{"compound": "reaction Ir(MeCp)(cod)* → Ir(cod)* + (MeCp)* on Ir(211) precovered with 1.1 (MeCp) per nm²", "system": "1.82 nm² cell, cod: 1,5-cyclooctadiene", "method": "rev-vdW-DF2", "Ir-C bond length in the transition state (breaking bond) [Å]": 2.61, "absolute value of the transition-state imaginary frequency, frozen slab [cm⁻¹]": 89, "q_Bader(ads) at the TS [e]": -0.34, "ZPE correction to the forward barrier [eV]": -0.07}